Computed values

formula	space group	case	method	remark	result
CdZn4Se5	R3m	-	PBEsol	-	heat of formation -0.63 eV atom⁻¹
Be3CdZn2Te6	P3m1, no. 156	-	PET-OMat-S (machine-learned potential)	-	volume 27.1 Å^3/atom
In6N2AsPSb2	Cm	-	MS1	-	average DOS within approximately ±0.4 eV of the Fermi level 0.167 states/eV per atom
AlGe2Sb	I-42d, no. 122	+1.6% (001) biaxial strain, out-of-plane dimension fixed	r²SCAN	without LO-TO splitting	highest Γ-point phonon frequency 353 cm⁻¹
TiMo7	P4/mmm, no. 123	(001) in-plane biaxial strain of -2%	BLYP	-	average DOS within approximately ±0.2 eV of the Fermi level 0.527 states/eV per atom
Ti2NP	R3m	-	r²SCAN	-	volume 12.1 Å^3/atom
Co2NiGe2	R3m, no. 160	-	AM05	-	volume 11.6 Å^3/atom
Sr2MgBN3	P4/mmm, no. 123	-	HSE06	-	theoretical bandgap energy 1.37 eV